- volume diffusion of N in fcc Ag: RPBE (remark: the same calculation in r2SCAN missed its lab check) migration barrier of the interstitial N 0.50 eV
- N diffusion along the Σ7 (0001) twist grain boundary in hcp Ru: PBEsol (remark: the same calculation in r2SCAN missed its lab check) migration barrier of the interstitial N (along [3-1-20]) 1.76 eV, migration barrier of the interstitial N (along [-15-40]) 1.76 eV
- GB diffusion of N in fcc Rh, Σ9 (114)[1$\bar{1}$0] symmetric tilt boundary: RPBE (remark: the same calculation in r2SCAN missed its lab check) migration barrier of the interstitial N (along [1-10]) 0.97 eV, migration barrier of the interstitial N (along [22-1]) 1.78 eV
- nitrogen diffusion in the Mo lattice: r2SCAN (remark: this method missed its lab check) migration barrier of the interstitial N 0.79 eV
- N diffusion along the coincidence interface of Ru(0001) with Si-terminated 3C-SiC(111), surface cell ratio 4:3, misorientation 30°, ε1 = 1.4% and ε2 = 1.4% in SiC: PBEsol (remark: the same calculation in r2SCAN missed its lab check; an idealized interface) migration barrier of the interstitial N (along [2-1-10]) 1.66 eV, migration barrier of the interstitial N (along [01-10]) 1.66 eV